Simulation summary

Crystal  Symmetry  System  Method  Result
rhombohedral MoPt$_3$  R-3m  -  HSE06 hybrid DFT  theoretical E$_g$ 0.00 eV
YInPb2O7  Imma  on the lattice of YInRu2O7  r2SCAN meta-GGA  theoretical E$_g$ 1.38 eV
monoclinic Sr$_2$Pt$_6$Sn  C2/m  -  GGA-PBEsol  softest optical mode frequency at q = 0 (negative if unstable) 66.07 1/cm
tetragonal Hf$_2$Ti$_2$IrCu  P4/mmm  -3.6% biaxial strain in the (001) plane  r2SCAN meta-GGA  mean atomic volume 16.4 A^3/atom
Sc2Ti2WAl3  I-4m2  -  PET-OMat-S (machine-learned potential)  second-order elastic constant C$_{44}$ 74.65 GPa; Poisson's ratio (Voigt–Reuss–Hill average) 0.322; aggregate compressional wave velocity V$_P$ 5.535 km s⁻¹; transverse elastic wave velocity in the polycrystal 2.838 km s⁻¹; Debye temperature from elastic constants 364.2 K
monoclinic LiNb$_{13}$O$_{33}$  C2/m  +0.75% shear strain between [100] and [010]  HSE06 hybrid DFT  shear component of the stress tensor 0.123 GPa
tetragonal HfFe$_4$Al$_8$  I4/mmm  -  r2SCAN meta-GGA  average DOS within approximately ±0.4 eV of the Fermi level 0.433 states/eV per atom; spin polarization P close to the Fermi level -23.22 %; maximum local spin moment 1.847 μB
Hf2SnS5Te  P3m1  +3% biaxial strain in the (0001) plane  rev-vdW-DF2  average DOS within approximately ±0.2 eV of the Fermi level 0.113 states/eV per atom; strain energy per atom 15.65 meV atom⁻¹; average in-plane stress (tensile positive) 3.613 GPa